Calculated properties

La$_{2}$ScMoO$_{6}$ in P2$_{1}$/c | r2SCAN | theoretical band gap: 1.67 eV
CaO in Pm-3m | r2SCAN0 | theoretical band gap: 5.58 eV [expt.: CaO (NaCl type, Fm-3m): band gap 7.0 eV (approximate value)]
Na2GeSi in C2/c, no spin | r2SCAN | theoretical band gap: 1.06 eV
Ba$_{2}$FeRuO$_{6}$ in Fm$\bar{3}$m | r2SCAN+U | theoretical band gap: 1.10 eV
BaZnSi2Te6 in P1 | HSEsol | theoretical band gap: 1.97 eV
ZnMnFe$_{2}$S$_{4}$ in I$\bar{4}$2m | r2SCAN | theoretical band gap: 0.61 eV
LuY$_{2}$O$_{3}$Cl$_{3}$ in Pmmn | HSE06 | theoretical band gap: 6.05 eV
RbAgSe in Cmcm | HSE06 | theoretical band gap: 2.59 eV
PbHfF$_{6}$ in Fm$\bar{3}$m | HSE06 | theoretical band gap: 7.08 eV
Ra2LaReO6 in Fm-3m | HSE06 | theoretical band gap: 0.98 eV
scheelite-type KIO$_{4}$ | HSE06 | theoretical band gap: 4.44 eV
Ba$_{4}$(Se$_{2}$)(HF$_{2}$)$_{2}$F$_{4}$ in P$\bar{1}$ | HSE06 | theoretical band gap: 3.05 eV
Au2InAlSe4 in I222 | HSE06 | theoretical band gap: 2.06 eV
SrTiF6 in Fm-3m | r2SCAN+U | theoretical band gap: 5.56 eV
CuScTe$_{2}$ in P3m1 | HSE06 | theoretical band gap: 0.88 eV
RbBiF$_{6}$ in P312 | HSE06 | theoretical band gap: 5.88 eV
La$_{2}$Se$_{3}$ in Pnma | HSE06 | theoretical band gap: 1.15 eV [expt.: La2Se3 (I-43d): band gap 2.3 eV]
NaSb$_{3}$F$_{10}$ in Cm | HSE06 | theoretical band gap: 5.56 eV [expt.: NaSb3F10 (phase not stated): band gap 5.0 eV (approximate)]
Fe$_{8}$CoGa in P4/m | r2SCAN | theoretical band gap: 0.00 eV
BiPtS in C2/c | HSE06 | theoretical band gap: 0.45 eV
T2-MgAl$_{2}$C$_{2}$ | HSE06 | theoretical band gap: 2.49 eV
Ag$_{2}$MnO$_{4}$Cl in P4/nmm | HSE06 | theoretical band gap: 0.69 eV
GdCuAs2 in P21/m | r2SCAN | theoretical band gap: 0.00 eV
B20 MnSi in P213 | r2SCAN | theoretical band gap: 0.00 eV [expt.: band gap 0 eV (a metal, no gap)]